{"formula": "amorphous In-Ga-Zn-O (In:Ga:Zn = 3:1:2)", "case": "O atom (of those within 4 Å) whose 1s level changes most at an O vacancy holding one H (charge +1)", "xc": "HSE06 ΔSCF on r2SCAN geometries", "remark": "not checked against measurements; a learned potential made the glass; some sites aren't minima in HSE06; some sites include a lasting rearrangement of the glass", "scatter (1σ) of the core-level O 1s binding-energy shift (over 21 sites) [eV]": 0.42}
{"formula": "amorphous In-Ga-Zn oxide (In:Ga:Zn = 2:1:2)", "case": "O atom (of those within 4 Å) whose 1s level changes most at an O vacancy holding one H (charge -1; with two electrons trapped on metals)", "xc": "r2SCAN ΔSCF", "remark": "not checked against measurements; a learned potential made the glass; most sites may ionize in a larger cell; some sites aren't minima in HSE06; some sites include a lasting rearrangement of the glass; most sites are probably less stable than at charge +1", "scatter (1σ) of the core-level O 1s binding-energy shift (over 25 sites) [eV]": 0.56}